1. a-InGaZnO4 (cooling rate 270 K/ps), O atom (bonded to 2 In and 2 Zn; 3.19 Å from the defect) at an O vacancy (charge 0; the missing O was bonded to 1 In, 1 Ga and 1 Zn; nearest metals Ga at 1.6 Å, In at 2.4 Å, Zn at 2.5 Å, Zn at 2.8 Å and In at 3.0 Å): DFT-r2SCAN (remark: such values missed their lab check; a learned potential made the glass; it may ionize in a larger cell) ¹⁷O quadrupolar coupling constant C_Q -3.15 MHz, asymmetry parameter η of the electric field gradient tensor 0.67